Simulation summary

Calculations on Cs2Tl4SbF9 [P1] with r²SCAN+rVV10 yield an average volume per atom of 21.1 Å^3/atom.
Calculations on GdPbNaCl<sub>6</sub> [P-1] with r2SCAN yield an average volume per atom of 27.2 Å^3/atom.